Calculated properties

Task: estimate the DFT (r2SCAN) result for rocksalt germanium(II) sulfide [Fm-3m, #225].
Answer: reflectance at 450 nm 70 %, reflectance at 550 nm 62 %, reflectance at 633 nm 60 % and reflectance at 650 nm 60 %

Task: estimate the DFT (r2SCAN) result for Mg3PtBi intermetallic [P21/m, #11].
Answer: average imaginary part of the interband relative permittivity (800–2500 nm) 18

Task: estimate the DFT (r2SCAN) result for HfFeRh4Zn2 intermetallic [P4/mmm, #123].
Answer: density of states at the Fermi level 0.17 per eV per atom

Task: estimate the DFT (r2SCAN) result for KScMo2O8 (potassium scandium double molybdate) [P-3m1, #164].
Answer: linear pressure coefficient of E_g 6.5 meV/GPa, calculated band gap volume deformation potential -0.21 eV, calculated a_V (lowest direct gap) -0.21 eV and hydrostatic bulk modulus 31.7 GPa

Task: estimate the r2SCAN+U+rVV10 result for Cl3 F1 Tl2 V1 [Immm, #71].
Answer: m_e* along a 0.24 m_e, b-axis electron effective mass 0.36 m_e and electron effective mass m_e* along the c direction 38 m_e

Q: What does DFT (r2SCAN) give for Nb5Rh4Au intermetallic [P4/mmm, #123]?
A: The lightness in the CIE L*a*b* color space is 83, the color coordinate a* is -1, the b* is 4 and the CIELAB chroma C* is 4.

Q: What does DFT (r2SCAN) give for Mg5Rh4Pt intermetallic [P4/mmm, #123]?
A: The absorption cross section per unit volume of a small sphere in water from 400 to 700 nm is 25 μm²/μm³ and the absorption cross section per unit volume of a small sphere in water from 700 to 1350 nm is 5.1 μm²/μm³.

Task: estimate the r2SCAN+rVV10 result for Cl8 O1 Ta2 [C2/m, #12].
Answer: formation energy from the elements -1.77 eV atom⁻¹

Task: estimate the r2SCAN+U result for RbFeMo2O8 [P-3].
Answer: linear pressure coefficient of E_g 72.1 meV/GPa, calculated band gap volume deformation potential -1.05 eV, calculated a_V (lowest direct gap) -1.01 eV, slope of ln(magnetic moment) vs. ln(volume) 0.01 and hydrostatic bulk modulus 14.6 GPa

Task: estimate the DFT (r2SCAN) result for Zr4SiC2P [P-6m2].
Answer: bulk modulus B_0 167 GPa

Task: estimate the DFT (r2SCAN) result for KNaZnO2 [C2/c].
Answer: C44 6.1 GPa, C55 34.7 GPa, C66 26.6 GPa, C15 3.2 GPa, C25 -5.1 GPa and C35 -12.0 GPa

Q: What does r2SCAN+U shifted to the HSE06 gap give for SrMg14NiO16 [Pmmm]?
A: The direct absorption onset at α = 1 μm⁻¹ is 5.01 eV, the calculated absorption onset energy minus bandgap is 0.27 eV, the direct absorption onset at α = 10 μm⁻¹ is 5.51 eV, the α at 589 nm (direct transitions only) is 0.00 per μm and the η_max of an ideal 0.5 μm thick solar cell (direct transitions only) is 0.0 %.